{"formula": "RbEuP₄O₁₂", "sg": "#14", "xc": "r2SCAN meta-GGA", "volume magnetization μ_0M [T]": 0.28}
{"formula": "sodium indium vanadium fluoride (Na₂InVF₆)", "sg": "#1", "xc": "r2SCAN+U", "volume magnetization μ_0M [T]": 0.15}